DFT results

S1 Se2 (P21, no. 4) (4 GPa) was studied in MN15-L, where its orientationally averaged effective hole mass (harmonic average) equals 0.788 m_e.

Ba1 Sn2 Te3 (P-3m1, no. 164) was studied in PBEsol, where its orientationally averaged effective hole mass (harmonic average) equals 0.202 m_e.

Within LDA, Ba2 Cd1 O3 (I4/mmm, no. 139) (keeping the Sr2CdO3 lattice) (remark: doubtful) is found to have an orientationally averaged effective hole mass (harmonic average) of 0.834 m_e.

Within HSE06, CsCdCoH6 (P312) (at 9 GPa) (remark: doubtful: two programs disagree under PBEsol) is found to have an orientationally averaged effective hole mass (harmonic average) of 0.660 m_e.

Within r2SCAN, Mg1 Na2 Se4 Sn1 (I-4, no. 82) is found to have an orientationally averaged effective hole mass (harmonic average) of 0.650 m_e, a polycrystalline shear modulus in the Voigt-Reuss-Hill approximation of 7.30 GPa, an aggregate Young's modulus Y (VRH) of 19.86 GPa, a c11 of 50.78 GPa and a c12 of 22.17 GPa.

Within r2SCAN, ordered GaP0.875As0.125 (Fmm2, no. 42) is found to have an orientationally averaged effective hole mass (harmonic average) of 0.216 m_e.

Within SCAN, Cl1 F3 K2 Pd1 (Amm2, no. 38) (remark: doubtful) is found to have an orientationally averaged effective hole mass (harmonic average) of 1.625 m_e.

ScSeCl (Pmmn) was studied in rev-vdW-DF2 (remark: doubtful), where its orientationally averaged effective hole mass (harmonic average) equals 0.529 m_e.

As1 F5 Fr2 O1 (I4mm, no. 107) (6 GPa) was studied in r2SCAN, where its orientationally averaged effective hole mass (harmonic average) equals 1.688 m_e.

Within rVV10, CSe2 (Pa-3) (at 3 GPa) is found to have an orientationally averaged effective hole mass (harmonic average) of 0.731 m_e.

CuCNS (P63mc) (+1.12% shear strain between [0001] and [11-20]) was studied in r2SCAN, where its orientationally averaged effective hole mass (harmonic average) equals 0.790 m_e, its strain energy equals 0.046 meV atom⁻¹ and its shear component of the stress tensor equals 0.092 GPa.

La1 Na1 O6 Zr2 (C2/c, no. 15) was studied in N12 (remark: doubtful), where its orientationally averaged effective hole mass (harmonic average) equals 6.484 m_e.